{"compound": "amorphous InGaZnO4", "system": "In atom (bonded to 5 O; to 6 O without the defect; 2.42 Å from the defect) at an O vacancy (charge +2; the missing O was bonded to 1 In, 1 Ga and 2 Zn; nearest metals Ga at 2.0 Å, Zn at 2.1 Å, Zn at 2.2 Å, In at 2.4 Å and Ga at 3.5 Å)", "method": "HSE06 on r²SCAN geometries", "remark": "such values missed their lab check, which had only other elements; a learned potential made the glass", "nuclear quadrupole interaction constant C_Q(¹¹⁵In) [MHz]": 261}